formula; space group; theory; remark; net magnetization [μ_B/atom]
GaS; R3m; r2SCAN meta-GGA; -; 0.00
LiMnTiO4; Imma; r2SCAN+U; -; 0.00
ThSiTe; I4/mmm, no. 139; r2SCAN meta-GGA; -; 0.00
Pd₆Ag₂P; Fm3̄m, no. 225; r2SCAN meta-GGA; -; 0.00
CsAsCl4; P21; r2SCAN meta-GGA; -; 0.00
Sr₃Nb₄O₁₂; Im3̄, no. 204; r2SCAN meta-GGA; -; 0.00
CaMg₅P₄; P3̄m1, no. 164; r2SCAN meta-GGA; -; 0.00
double perovskite Ba₂YReO₆; -; r2SCAN meta-GGA; the magnetic order is undecided; 0.20